DFT results

lanthanum yttrium aluminum oxide (LaYAl2O6) in Pmc2_1; HSE06 hybrid DFT; ΔH_f -3.43 eV/atom
cobalt aluminum oxide (CoAlO3) in R-3; r2SCAN+U+rVV10; ΔH_f -2.26 eV/atom
Na2HgGeS4 in I-42m; r2SCAN meta-GGA; ΔH_f -0.76 eV/atom
(OF2)(SF6) in P1; r2SCAN+rVV10; ΔH_f -1.38 eV/atom